When (Sc, Sb) co-doped rutile TiO2 with 4 Sc and 4 Sb on Ti sites in 8 formula units (lowest arrangement found, stress-free, space group Cmmm, the ideal rutile cell's axes a ≤ b) is calculated with PBEsol on r²SCAN+rVV10 geometries (remark: not checked against measurements), the mean Born effective charge of Sb along a is 4.63 e, the mean Born effective charge of Sb along b is 4.63 e, the mean Born effective charge of Sb along c is 5.63 e, the mean Born effective charge of Sc along a is 4.03 e, the mean Born effective charge of Sc along b is 4.03 e and the mean Born effective charge of Sc along c is 4.39 e.